Computed values

a 2-atom Ag cluster on bare TaC(100), lowest heaped or upright form; r²SCAN+rVV10; shortest Ag-Ag distance within the cluster: 2.54 Å; shortest distance to a surface C atom: 2.16 Å; net Bader charge on the cluster: -0.20 e; net Hirshfeld spin moment on the cluster: 0.0 μB; adhesion energy against the free cluster frozen in this shape (positive if bound): 1.76 eV
Ag2 cluster adsorbed on clean MgO(100), lowest heaped or upright form; r²SCAN+rVV10; shortest Ag-Ag distance within the cluster: 2.52 Å; shortest distance to a surface O atom: 2.21 Å; net Bader charge on the cluster: -0.17 e; net Hirshfeld spin moment on the cluster: 0.0 μB; adhesion energy against the free cluster frozen in this shape (positive if bound): 1.14 eV
silver cluster containing 2 atoms, supported on platinum(111), lowest flat-lying form; r²SCAN+rVV10 (remark: the program warned about an electronic state); shortest Ag-Ag distance within the cluster: 2.83 Å; shortest distance to a surface Pt atom: 2.71 Å; net Bader charge on the cluster: 0.52 e; net Hirshfeld spin moment on the cluster: 0.0 μB; adhesion energy against the free cluster frozen in this shape (positive if bound): 4.61 eV
Ag_6 on clean Si(100)-p(2×2) with buckled dimers, lowest flat-lying form; r²SCAN+rVV10; shortest Ag-Ag distance within the cluster: 2.75 Å; shortest distance to a surface Si atom: 2.51 Å; net Bader charge on the cluster: 0.02 e; net Hirshfeld spin moment on the cluster: 0.0 μB; adhesion energy against the free cluster frozen in this shape (positive if bound): 9.82 eV
a 4-atom Ag cluster on graphene, lowest flat-lying form; r²SCAN+rVV10 (remark: the flat form may be barely stable, or a saddle); shortest Ag-Ag distance within the cluster: 2.59 Å; shortest distance to a surface C atom: 3.19 Å; net Bader charge on the cluster: 0.06 e; net Hirshfeld spin moment on the cluster: 0.0 μB; adhesion energy against the free cluster frozen in this shape (positive if bound): 0.75 eV
Ag_2/O-TiN(111) (full O layer on the next N sites), lowest flat-lying form; r²SCAN+rVV10 (remark: an idealized termination); shortest Ag-Ag distance within the cluster: 2.65 Å; shortest distance to a surface O atom: 2.33 Å; net Bader charge on the cluster: 0.75 e; net Hirshfeld spin moment on the cluster: 0.8 μB; adhesion energy against the free cluster frozen in this shape (positive if bound): 1.08 eV
a 6-atom Ag cluster on bare monoclinic HfO2(-111), lowest heaped or upright form; r²SCAN+rVV10; shortest Ag-Ag distance within the cluster: 2.62 Å; shortest distance to a surface O atom: 2.24 Å; net Bader charge on the cluster: 0.11 e; net Hirshfeld spin moment on the cluster: 0.0 μB; adhesion energy against the free cluster frozen in this shape (positive if bound): 3.37 eV
2-atom silver nucleus on the clean α-Al₂O₃(0001) surface, lowest flat-lying form; r²SCAN+rVV10 (remark: the flat form isn't level); shortest Ag-Ag distance within the cluster: 2.60 Å; shortest distance to a surface O atom: 2.29 Å; net Bader charge on the cluster: 0.00 e; net Hirshfeld spin moment on the cluster: 0.0 μB; adhesion energy against the free cluster frozen in this shape (positive if bound): 1.88 eV
a 6-atom Ag cluster on Ir(111), lowest heaped or upright form; r²SCAN+rVV10; shortest Ag-Ag distance within the cluster: 2.68 Å; shortest distance to a surface Ir atom: 2.69 Å; net Bader charge on the cluster: 0.58 e; net Hirshfeld spin moment on the cluster: 0.0 μB; adhesion energy against the free cluster frozen in this shape (positive if bound): 9.28 eV
Ag_n cluster (n = 6) on a 4H-SiC(0001) slab with all top Si atoms singly H-terminated, lowest flat-lying form; r²SCAN+rVV10; shortest Ag-Ag distance within the cluster: 2.65 Å; shortest distance to a surface H atom: 2.13 Å; net Bader charge on the cluster: 0.04 e; net Hirshfeld spin moment on the cluster: 0.0 μB; adhesion energy against the free cluster frozen in this shape (positive if bound): 1.11 eV
Ag5 cluster adsorbed on clean GaAs(110), lowest heaped or upright form; r²SCAN+rVV10; shortest Ag-Ag distance within the cluster: 2.66 Å; shortest distance to a surface As atom: 2.50 Å; net Bader charge on the cluster: 0.15 e; net Hirshfeld spin moment on the cluster: 0.5 μB; adhesion energy against the free cluster frozen in this shape (positive if bound): 5.14 eV
4-atom Ag cluster supported on α-cristobalite SiO₂(101) with a single-silanol density of 4.9 nm⁻², lowest flat-lying form; r²SCAN+rVV10 (remark: may include a change of the surface itself); shortest Ag-Ag distance within the cluster: 2.59 Å; shortest distance to a surface H atom: 2.34 Å; net Bader charge on the cluster: 0.08 e; net Hirshfeld spin moment on the cluster: 0.0 μB; adhesion energy against the free cluster frozen in this shape (positive if bound): 1.37 eV
Ag_5 on clean Ge(100)-p(2×2) with buckled dimers, lowest flat-lying form; r²SCAN+rVV10; shortest Ag-Ag distance within the cluster: 2.75 Å; shortest distance to a surface Ge atom: 2.63 Å; net Bader charge on the cluster: 0.35 e; net Hirshfeld spin moment on the cluster: 0.0 μB; adhesion energy against the free cluster frozen in this shape (positive if bound): 8.06 eV
homoepitaxial Ag cluster of 6 atoms on Ag(111), lowest heaped or upright form; r²SCAN+rVV10; shortest Ag-Ag distance within the cluster: 2.69 Å; shortest distance to a surface Ag atom: 2.69 Å; net Bader charge on the cluster: -0.01 e; net Hirshfeld spin moment on the cluster: 0.0 μB; adhesion energy against the free cluster frozen in this shape (positive if bound): 6.89 eV
Ag3 cluster on defective freestanding 1L-MoS₂, with 1 of every 16 top-face S atoms missing, lowest heaped or upright form; r²SCAN+rVV10; shortest Ag-Ag distance within the cluster: 2.60 Å; shortest distance to a surface S atom: 2.49 Å; net Bader charge on the cluster: 0.27 e; net Hirshfeld spin moment on the cluster: 0.1 μB; adhesion energy against the free cluster frozen in this shape (positive if bound): 3.70 eV
Ag_n cluster (n = 4) adsorbed on a 1T-phase HfS₂ monolayer, lowest heaped or upright form; r²SCAN+rVV10; shortest Ag-Ag distance within the cluster: 2.68 Å; shortest distance to a surface S atom: 2.58 Å; net Bader charge on the cluster: 1.12 e; net Hirshfeld spin moment on the cluster: 0.0 μB; adhesion energy against the free cluster frozen in this shape (positive if bound): 3.51 eV
a 4-atom Ag cluster on bare InP(110), lowest flat-lying form; r²SCAN+rVV10 (remark: the flat form isn't level); shortest Ag-Ag distance within the cluster: 2.65 Å; shortest distance to a surface P atom: 2.46 Å; net Bader charge on the cluster: 0.16 e; net Hirshfeld spin moment on the cluster: 0.0 μB; adhesion energy against the free cluster frozen in this shape (positive if bound): 5.36 eV
a 4-atom Ag cluster on bare WC(0001), ending in W, lowest flat-lying form; r²SCAN+rVV10; shortest Ag-Ag distance within the cluster: 2.82 Å; shortest distance to a surface W atom: 2.74 Å; net Bader charge on the cluster: -0.91 e; net Hirshfeld spin moment on the cluster: 0.0 μB; adhesion energy against the free cluster frozen in this shape (positive if bound): 7.79 eV
silver cluster containing 4 atoms, supported on molybdenum(110), lowest flat-lying form; r²SCAN+rVV10; shortest Ag-Ag distance within the cluster: 2.86 Å; shortest distance to a surface Mo atom: 2.72 Å; net Bader charge on the cluster: -0.88 e; net Hirshfeld spin moment on the cluster: 0.0 μB; adhesion energy against the free cluster frozen in this shape (positive if bound): 8.33 eV
silver cluster containing 4 atoms, supported on cobalt(0001), lowest heaped or upright form; RPBE; shortest Ag-Ag distance within the cluster: 2.83 Å; shortest distance to a surface Co atom: 2.64 Å; net Bader charge on the cluster: -0.04 e; net Hirshfeld spin moment on the cluster: 0.1 μB; adhesion energy against the free cluster frozen in this shape (positive if bound): 4.77 eV
silver cluster containing 5 atoms, supported on aluminum(111), lowest heaped or upright form; r²SCAN+rVV10; shortest Ag-Ag distance within the cluster: 2.75 Å; shortest distance to a surface Al atom: 2.63 Å; net Hirshfeld spin moment on the cluster: 0.0 μB; adhesion energy against the free cluster frozen in this shape (positive if bound): 7.10 eV
Ag_6 cluster on the clean Ta-terminated θ-TaN(0001) surface, lowest flat-lying form; GGA-PBEsol; shortest Ag-Ag distance within the cluster: 2.90 Å; shortest distance to a surface Ta atom: 2.76 Å; net Bader charge on the cluster: -2.16 e; net Hirshfeld spin moment on the cluster: 0.0 μB; adhesion energy against the free cluster frozen in this shape (positive if bound): 11.86 eV
a 3-atom Ag cluster on bare AlN(10-10), lowest heaped or upright form; r²SCAN+rVV10 (remark: the heaped form may be barely stable, or a saddle); shortest Ag-Ag distance within the cluster: 2.62 Å; shortest distance to a surface N atom: 2.33 Å; net Bader charge on the cluster: -0.18 e; net Hirshfeld spin moment on the cluster: 0.6 μB; adhesion energy against the free cluster frozen in this shape (positive if bound): 3.06 eV
4-atom Ag cluster on clean beta-phase Mo₂N(001), lowest flat-lying form; GGA-PBEsol; shortest Ag-Ag distance within the cluster: 2.80 Å; shortest distance to a surface N atom: 2.37 Å; net Bader charge on the cluster: -0.90 e; net Hirshfeld spin moment on the cluster: 0.0 μB; adhesion energy against the free cluster frozen in this shape (positive if bound): 7.96 eV
silver cluster containing 4 atoms, supported on ruthenium(0001), lowest flat-lying form; r²SCAN+rVV10 (remark: the program warned about an electronic state); shortest Ag-Ag distance within the cluster: 2.84 Å; shortest distance to a surface Ru atom: 2.72 Å; net Bader charge on the cluster: -0.01 e; net Hirshfeld spin moment on the cluster: 0.0 μB; adhesion energy against the free cluster frozen in this shape (positive if bound): 7.90 eV
Ag2 cluster adsorbed on clean TiC(100), lowest heaped or upright form; r²SCAN+rVV10; shortest Ag-Ag distance within the cluster: 2.55 Å; shortest distance to a surface C atom: 2.15 Å; net Bader charge on the cluster: -0.15 e; net Hirshfeld spin moment on the cluster: 0.0 μB; adhesion energy against the free cluster frozen in this shape (positive if bound): 1.67 eV